Simulation summary

Formula; Case; Functional; Remark; Result
hydroxylated hexagonal La2O3(0001), with 10.0 OH per nm²; reaction OH* + BuSH → SBu* + H2O (BuSH = butanethiol), 1.20 nm² cell, gas at 10 Pa; transition-state theory on rev-vdW-DF2//r2SCAN+rVV10; "not checked against measurements; an upper limit; the slab has a lower form; the surface has many forms, and lower ones may exist"; "Arrhenius activation energy for desorption of the gaseous product at 250 °C 0.68 eV; lg(k_des/s⁻¹) for gaseous product desorption, T = 250 °C 9.8"
amorphous Al₂O₃ surface with an OH density of 7.2 nm⁻²; "reaction [C2H5S2]* + MoO2Cl2 → Cl* + [C2H5S2]MoO2Cl at a full inhibitor layer of 1,2-ethanedithiol (bound by ethanedithiol + OH* → C2H5S2* + H2O; 2.7 per nm²), lateral cell area 1.11 nm², under 10 Pa of gas"; transition-state theory on optB88-vdW//r2SCAN+rVV10; "not checked against measurements; in the adsorbed product the ligand only bridges to the surface; one patch of a glass that a learned potential made; the separated products may be too high; the slab has a lower form; with estimated vibrations"; "Arrhenius activation energy for desorption of the gaseous product at 400 °C 1.33 eV; lg(k_des/s⁻¹) for gaseous product desorption, T = 400 °C 10.1"
clean copper (111) surface; "reaction C6H9* + H2 → hexyne + H* at a full inhibitor layer of 3-hexyne (bound by hexyne → C6H9* + ½ H2; 2.7 per nm²), lateral cell area 1.48 nm², under 10 Pa of gas"; transition-state theory on rev-vdW-DF2//r2SCAN+rVV10; r2SCAN+rVV10 missed its lab check on layers' densities and losses; "Arrhenius activation energy for desorption of the gaseous product at 250 °C 1.25 eV; lg(k_des/s⁻¹) for gaseous product desorption, T = 250 °C 7.1"
amorphous SiO₂ surface with an OH density of 4.1 nm⁻²; "reaction O-H* + Hf(NMe2)4 → O-Hf(NMe2)3* + HNMe2 (Hf(NMe2)4 = tetrakis(dimethylamido)hafnium) at a full inhibitor layer of trimethoxy(phenyl)silane (bound by SiPh(OMe)3 + H* → SiC8H11O2* + CH4O; 2.1 per nm²), less one molecule per cell,, lateral cell area 1.45 nm², under 10 Pa of gas"; transition-state theory on optB88-vdW//r2SCAN+rVV10; "not checked against measurements; one patch of a glass that a learned potential made; the reference layer relaxed to a lower form; the slab has a lower form; with estimated vibrations"; "Arrhenius activation energy for desorption of the gaseous product at 250 °C 0.66 eV; lg(k_des/s⁻¹) for gaseous product desorption, T = 250 °C 9.6"
amorphous MoO3 with 4.1 OH per nm² (a model of molybdenum's native oxide); "reaction C3H9OSi* + H2 → C3H10OSi + H* at a full inhibitor layer of (dimethylamino)trimethylsilane (bound by SiMe3(NMe2) + H* → SiC3H9* + C2H7N; 2.7 per nm²), 1.46 nm² cell, gas at 10 Pa"; transition-state theory on r2SCAN+rVV10; "this method missed its lab check on layers' densities and losses; one patch of a glass that a learned potential made"; "Arrhenius activation energy for desorption of the gaseous product at 250 °C 0.56 eV; log10 of the pre-exponential factor for product desorption in s⁻¹ at 250 °C 17.5; lg(k_des/s⁻¹) for gaseous product desorption, T = 250 °C 12.2"
β-Si₃N₄(0001) with 6.0 × 10¹⁴ cm⁻² OH and 6.0 × 10¹⁴ cm⁻² NH; reaction O-H* + Ru(EtCp)(NC4H4) → O-Ru(EtCp)* + pyrrole (Ru(EtCp)(NC4H4) = (ethylcyclopentadienyl)(pyrrolyl)ruthenium), lateral cell area 1.50 nm², under 10 Pa of gas; transition-state theory on ωB97M-V//r2SCAN+rVV10; "not checked against measurements; the slab has a lower form"; "Arrhenius activation energy for desorption of the gaseous product at 250 °C 1.04 eV; lg(k_des/s⁻¹) for gaseous product desorption, T = 250 °C 7.7"
amorphous HfO₂ slab (OH density 6.7 nm⁻²) after MoOCl₄ → MoOCl₃(ads) + Cl(ads); reaction MoOCl3* + H2 → MoHOCl2* + HCl, lateral cell area 1.19 nm², under 10 Pa of gas; transition-state theory on r2SCAN+rVV10; "not checked against measurements; one patch of a glass that a learned potential made; other bonds change too; the precursor's own reaction is doubtful; the reference surface relaxed to a lower form"; "Arrhenius activation energy for desorption of the gaseous product at 250 °C 0.29 eV; log10 of the pre-exponential factor for product desorption in s⁻¹ at 250 °C 15.1; lg(k_des/s⁻¹) for gaseous product desorption, T = 250 °C 12.3"
bare Ru(0001); "reaction [C4H9S]* + AlMe3 → Me* + [C4H9S]AlMe2 (AlMe3 = trimethylaluminium) at a full inhibitor layer of butanethiol (bound by BuSH → C4H9S* + ½ H2; 5.7 per nm²), 1.57 nm² cell, gas at 10 Pa"; transition-state theory on optB88-vdW//r2SCAN+rVV10; "not checked against measurements; with estimated vibrations"; "Arrhenius activation energy for desorption of the gaseous product at 250 °C 0.87 eV; lg(k_des/s⁻¹) for gaseous product desorption, T = 250 °C 12.0"
Cu₂O(100) model of the Cu native oxide, with 5.6 bridging OH sites per nm²; reaction O-H* + Ru(acac)2(CO)2 → O-Ru(acac)(CO)2* + Hacac (Ru(acac)2(CO)2 = bis(acetylacetonato)dicarbonylruthenium), lateral cell area 1.43 nm², under 10 Pa of gas; transition-state theory on rev-vdW-DF2//r2SCAN+rVV10; not checked against measurements; "Arrhenius activation energy for desorption of the gaseous product at 250 °C 1.06 eV; lg(k_des/s⁻¹) for gaseous product desorption, T = 250 °C 8.4"
amorphous Ta₂O₅ surface with an OH density of 4.7 nm⁻²; reaction O-H* + RuCp2 → O-Ru(C5H5)* + CpH (RuCp2 = bis(cyclopentadienyl)ruthenium), lateral cell area 1.27 nm², under 10 Pa of gas; transition-state theory on ωB97M-V//r2SCAN+rVV10; "not checked against measurements; one patch of a glass that a learned potential made; the slab has a lower form"; "Arrhenius activation energy for desorption of the gaseous product at 250 °C 1.18 eV; lg(k_des/s⁻¹) for gaseous product desorption, T = 250 °C 6.8"
amorphous TiO₂ surface with an OH density of 4.1 nm⁻²; "reaction Ru(tmm)(CO)3 → Ru(tmm)(CO)2* + CO (Ru(tmm)(CO)3 = tricarbonyl(trimethylenemethane)ruthenium) at a full inhibitor layer of pyridine (bound by pyridine + H* → C5H6N*; 1.4 per nm²), lateral cell area 1.46 nm², under 10 Pa of gas"; transition-state theory on HSE06-D3(BJ)//r2SCAN+rVV10; "not checked against measurements; one patch of a glass that a learned potential made; the reference layer relaxed to a lower form; the separated products may be too high; with estimated vibrations"; "Arrhenius activation energy for desorption of the gaseous product at 250 °C 0.22 eV; lg(k_des/s⁻¹) for gaseous product desorption, T = 250 °C 12.2"
Si0.5Ge0.5(100), with OH on each dimer's Si and H on its Ge, on alternate sides of the row; reaction OH* + BuSH → SBu* + H2O (BuSH = butanethiol), lateral cell area 1.22 nm², under 10 Pa of gas; transition-state theory on r2SCAN+rVV10; "not checked against measurements; one random arrangement of the alloy; with estimated vibrations"; "Arrhenius activation energy for desorption of the gaseous product at 250 °C 0.42 eV; log10 of the pre-exponential factor for product desorption in s⁻¹ at 250 °C 16.5; lg(k_des/s⁻¹) for gaseous product desorption, T = 250 °C 12.4"
bare TiN(100) surface; "reaction C5H7O2* + H2O → Hacac + OH* at a full inhibitor layer of acetylacetone (enol) (bound by Hacac → C5H7O2* + ½ H2; 3.4 per nm²), lateral cell area 1.78 nm², under 10 Pa of gas"; transition-state theory on rev-vdW-DF2//r2SCAN+rVV10; r2SCAN+rVV10 missed its lab check on layers' densities and losses; "Arrhenius activation energy for desorption of the gaseous product at 250 °C 0.72 eV; lg(k_des/s⁻¹) for gaseous product desorption, T = 250 °C 12.6"
clean molybdenum (110) surface; "reaction CHO2* → H* + CO2 at a full inhibitor layer of HCOOH (bound by HCOOH → CHO2* + ½ H2; 7.2 per nm²), 1.54 nm² periodic slab model"; transition-state theory on rev-vdW-DF2//r2SCAN+rVV10; r2SCAN+rVV10 missed its lab check on layers' densities and losses; "Arrhenius activation energy for desorption of the gaseous product at 250 °C 1.02 eV; lg(k_des/s⁻¹) for gaseous product desorption, T = 250 °C 7.2"
clean tungsten (110) surface; "reaction [C5H7O2]* + Ru(tmm)(CO)3 → [C5H7O2]Ru(tmm)(CO)2* + CO (Ru(tmm)(CO)3 = tricarbonyl(trimethylenemethane)ruthenium) at a full inhibitor layer of acetylacetone (enol) (bound by Hacac → C5H7O2* + ½ H2; 2.7 per nm²), lateral cell area 1.48 nm², under 10 Pa of gas"; transition-state theory on optB88-vdW//r2SCAN+rVV10; "not checked against measurements; with estimated vibrations"; "Arrhenius activation energy for desorption of the gaseous product at 250 °C 1.71 eV; lg(k_des/s⁻¹) for gaseous product desorption, T = 250 °C 0.8"
m-ZrO₂(-111) hydroxylated with 4.5 bridging OH nm⁻²; "reaction C4H12NOSi* + H2 → C4H13NOSi + H* at a full inhibitor layer of bis(dimethylamino)dimethylsilane (bound by SiMe2(NMe2)2 + H* → SiC4H12N* + C2H7N; 2.3 per nm²), lateral cell area 1.33 nm², under 10 Pa of gas"; transition-state theory on ωB97M-V//r2SCAN+rVV10; "r2SCAN+rVV10 missed its lab check on layers' densities and losses; other bonds change too; with estimated vibrations"; "Arrhenius activation energy for desorption of the gaseous product at 250 °C 1.27 eV; lg(k_des/s⁻¹) for gaseous product desorption, T = 250 °C 9.0"
wurtzite CoO(0001) with 5.7 bridging OH per nm² (a model of native cobalt oxide); "reaction C2H3O2* + H2 → AcOH + H* at a full inhibitor layer of acetic acid (bound by AcOH + OH* → C2H3O2* + H2O; 5.7 per nm²), lateral cell area 1.40 nm², under 10 Pa of gas"; transition-state theory on rev-vdW-DF2//r2SCAN+rVV10; "r2SCAN+rVV10 missed its lab check on layers' densities and losses; this method nearly closes the oxide's gap"; "Arrhenius activation energy for desorption of the gaseous product at 250 °C 0.92 eV; lg(k_des/s⁻¹) for gaseous product desorption, T = 250 °C 8.6"
Si(100)-(2×1), with one OH and one H on each dimer, and every OH on the same side of the row; reaction OH* + aniline → NHPh* + H2O, 1.18 nm² cell, gas at 10 Pa; transition-state theory on ωB97M-V//r2SCAN+rVV10; "not checked against measurements; with estimated vibrations"; "Arrhenius activation energy for desorption of the gaseous product at 250 °C 0.55 eV; lg(k_des/s⁻¹) for gaseous product desorption, T = 250 °C 11.3"
AlN(0001), with NH2 on three in four of the top Al atoms and NH3 on the rest; "reaction N-H* + Hf(MeCp)2Me2 → N-Hf(MeCp)2Me* + CH4 (with that N pulled off the surface in the product's settled form, so that the unit has no bond to the surface; Hf(MeCp)2Me2 = dimethylbis(methylcyclopentadienyl)hafnium), 1.00 nm² cell, gas at 10 Pa"; transition-state theory on optB88-vdW//r2SCAN+rVV10; "not checked against measurements; a product has no bond to the surface, and might desorb; the polar slab has an unscreened field"; "Arrhenius activation energy for desorption of the gaseous product at 250 °C 0.22 eV; lg(k_des/s⁻¹) for gaseous product desorption, T = 250 °C 11.0"